Computed values

Compound, Method, Energy above hull (E_hull) [meV/atom], Mass per unit volume [g/cm³]
spinel nickel germanate, r2SCAN+U, 0.0, 6.03